Simulation summary

Task: estimate the DFT-PBEsol result for CaAg3Zn2 (space group Cmmm).
Answer: longitudinal sound velocity vl (polycrystalline) 4.107 km/s, aggregate shear-wave velocity VS 2.090 km/s and Debye temperature derived from elastic moduli 263.1 K

Task: estimate the rVV10 result for PNO2F6 (space group C2/m) (at 3 GPa) (remark: without LO-TO splitting).
Answer: highest-frequency Γ mode without LO–TO splitting 2313 cm-1

Q: What does MACE-MPA-0 (machine-learned potential) give for HfNbSi2CGe3 (space group Cm)?
A: The G_VRH is 18.24 GPa, the isotropic Young's modulus in the Voigt–Reuss–Hill (VRH) scheme is 50.64 GPa, the Poisson's ratio (Hill) is 0.388, the longitudinal sound velocity vl (polycrystalline) is 3.811 km/s, the aggregate shear-wave velocity VS is 1.628 km/s and the Debye temperature derived from elastic moduli is 213.8 K.

Q: What does DFT-r2SCAN give for La2PTe (space group R-3m) (on the lattice of La2AsTe)?
A: The average nearest-neighbor distance ⟨dNN⟩ is 3.105 Å and the mean distance between the phosphorus site and the 6 closest atoms is 3.030 Å.

Task: estimate the rev-vdW-DF2 result for In3AlAs2Sb2 (space group P3m1).
Answer: mean atomic volume 31 A^3/atom

Task: estimate the AM05 result for Ba2Li3Ge (space group R-3m).
Answer: formation energy per atom -0.1 eV atom⁻¹

Q: What does TM give for Y2InAlS6 (space group R3)?
A: The formation energy per atom is -1.5 eV atom⁻¹.

Q: What does DFT-HSE06 give for La2NiZnC (space group P4/mmm)?
A: The calculated Eg is 0.0 eV.

Q: What does DFT-HSE06 give for IrIn2 (space group C2/m) (+3% biaxial strain in the (001) plane)?
A: The N(E) within ~0.2 eV of EF is 0.367 states/eV per atom and the ⟨σ∥⟩ (tension positive) is 3.611 GPa.

Q: What does DFT-r2SCAN give for Tl2ZrBr5I (space group I4mm)?
A: The mean atomic volume is 36 A^3/atom.

Task: estimate the DFT-HSE06 result for Hf2VW (space group Fm-3m).
Answer: N(E) within ~0.2 eV of EF 0.973 states/eV per atom, spin polarization near EF 40.89 % and largest atomic spin magnetic moment 2.647 Bohr magnetons

Q: What does GAM give for TiVMo2O6 (space group R3) (+3.6% biaxial strain in the (0001) plane, other dimensions held)?
A: The N(E) within ~0.2 eV of EF is 0.450 states/eV per atom, the spin polarization near EF is 53.43 % and the largest atomic spin magnetic moment is 1.810 Bohr magnetons.